First-principles data

The point defect V(N) (q = 0) in OsCd2C6N6 (P-31m) (30-atom simulation cell) was studied in DFT-LDA, where its calculated largest energy gap near the Fermi level equals 1.416 eV and its calculated electronic gap between occupied and empty levels equals 0.065 eV.
Within HSEsol, the (100) surface of Ni7Cu3 (C2/m) (12.3 Å film) (remark: doubtful: it includes the strain energy of another functional's geometry) is found to have a surface energy per unit area of 1.34 J/m².
Within HISS, KCd2F5 (100) (Immm) (thickness t = 7.0 Å) is found to have an E_vac − E_VBM of 9.03 eV.
Within hybrid DFT (HSE06), As substituting for Si (5-fold site) in LaFeSi2 (Cmcm) (1 in 16) is found to have an electronic density of states near the Fermi level (within about 0.4 eV) of 0.346 states/eV per atom.
Within r2SCAN+SOC, the point defect V(N) (q = 0) (next to 6 Zr) in Zr3TaN4 (R-3m) (32-atom simulation cell) is found to have an electronic density of states near the Fermi level (within about 0.4 eV) of 0.349 states/eV per atom.
The point defect Ga(Nb) in NbAu2 (P6/mmm) (1 of 9 replaced) was studied in DFT (PBEsol), where its electronic density of states near the Fermi level (within about 0.4 eV) equals 0.447 states/eV per atom.
Sr3VPO8 (R3m) was studied in optB88-vdW (remark: doubtful: it includes the strain energy of another functional's geometry), where its mixing energy relative to Sr3V2O8 and Sr3P2O8 in the R-3m structure equals 10.46 meV/atom.
TaAlB (001) (Cmcm) (thickness t = 7.7 Å) was studied in hybrid DFT (HSE06), where its calculated electronic band gap equals 0.00 eV.